{"compound": "MnS₆F₂", "space_group": "C2/m", "system": "ultrathin sheet, 1L", "method": "HSE06+D3", "remark": "not the ground state", "ionization energy [eV]": 6.5}
{"compound": "CoNi2Al4", "space_group": "C2/m", "system": "(100) surface, 13.1 Å film", "method": "r²SCAN", "surface formation energy [J/m²]": 1.7}
{"compound": "Bi₂Sb₂Se₃Te₃", "space_group": "P2/m", "system": "ultrathin sheet, 1L", "method": "r2SCAN+D3(BJ)", "ΔEf [eV/atom]": -0.2}
{"compound": "CoAg₂Al₂", "space_group": "R3m", "system": "(11-20) facet, d_slab = 5.6 Å", "method": "PBEsol+DMFT", "largest paramagnetic-state d-shell local moment at long times [Bohr magnetons]": 1.451, "largest instantaneous d-electron local moment [Bohr magnetons]": 1.780, "quasiparticle mass enhancement": 3.958}